Computed values

CsCl-type AlRu was studied in DFT (LDA), where its optical constant n at 193 nm equals 2.965 and its imaginary refractive index (193 nm) equals 1.283.

Within DFT (r2SCAN), Lu4Te3S2O2 [#5] is found to have an optical constant n at 193 nm of 2.129 and an imaginary refractive index (193 nm) of 1.886.

Within DFT (PBEsol), ordered Mg0.5Cd0.5Te [#123] (remark: doubtful) is found to have an optical constant n at 193 nm of 1.214.